Within rev-vdW-DF2, the cyclo-C(C)CCHCHCH adsorption structure on Ir(111) is found to have a sum of net atomic Bader charges over the adsorbate of -0.56 e, a ΔΦ (after minus before adsorption) at one adsorbate per 1.03 nm² of -0.69 eV and a harmonic ν$_{max}$ of the adsorbate of 3136 cm-1. Within rev-vdW-DF2, atomic H adsorbed on Ru(0001) precovered with 9.8 NH per nm² (1.02 nm² cell) is found to have a sum of net atomic Bader charges over the adsorbate of -0.20 e, a change in work function due to adsorption of -0.03 eV and a harmonic ν$_{max}$ of the adsorbate of 1248 cm-1. CO$_2$ adsorbed on the Mo(110)(2×1)-O surface with O in threefold hollows at 1/2 ML (coverage 0.89 × 10¹⁴ cm⁻², molecular state) was studied in r²SCAN+rVV10, where its adsorbate charge state from Bader charge analysis (net charge, electron gain negative) equals -1.16 e and its adsorbate-induced work function change equals 0.45 eV. Within r²SCAN+rVV10, GaMe3 adsorbed on amorphous SiO2 with 4.1 OH per nm² (coverage 0.69 × 10¹⁴ cm⁻², molecular state) (remark: one small patch, and a learned potential made the glass; the surface is metastable, as it has a lower form) is found to have an adsorbate charge state from Bader charge analysis (net charge, electron gain negative) of 0.02 e and a change in vacuum level on adsorption of -0.18 eV. CCHCHCCCO on the (211) surface of rhodium was studied in rev-vdW-DF2, where its sum of net atomic Bader charges over the adsorbate equals -0.99 e, its ΔΦ (after minus before adsorption) at one adsorbate per 1.07 nm² equals -0.28 eV and its harmonic ν$_{max}$ of the adsorbate equals 3065 cm-1. Ti(OMe)4 adsorbed on Si(100)-(2×1), with one Cl on each dimer atom (coverage 0.85 × 10¹⁴ cm⁻², molecular state) was studied in r²SCAN+rVV10 (remark: at best metastable, as a reacted form is lower in r2SCAN+rVV10), where its adsorbate charge state from Bader charge analysis (net charge, electron gain negative) equals 0.00 e and its change in vacuum level on adsorption equals -0.38 eV.